First-principles data

crystal	case	functional	remark	result
SiO2 on Si0.5Ge0.5(001) strained to Si	Si dangling bond (backed by two Si and one Ge, a centre of the Pb family) near the interface, 0.9 Å into the Si0.5Ge0.5 from interface 1, total charge 0, reaction: Si-H + H2O → Si-OH + H2	HISS	one path at one site in one model; not checked against measurements	E<sub>TS</sub> − [E(neutral passivated site) + E(H<sub>2</sub>O, gas)] 1.75 eV; energy of the reaction end point, taking the isolated charge-neutral passivated site plus H<sub>2</sub>O(g) as zero -0.27 eV
Si dangling bond with two Si and one O back bonds near the Si(001)/HfO<sub>2</sub> interface	0.4 Å into the Si from interface 1, the upper (001) face of Si against HfO2, total charge 0, reaction: Si-F + H2O → Si-OH + HF	DFT (r2SCAN)	one path at one site in one model; an end point may not be fully relaxed; more than one step, with one saddle converged; not checked against measurements	E<sub>TS</sub> − [E(neutral passivated site) + E(H<sub>2</sub>O, gas)] 0.65 eV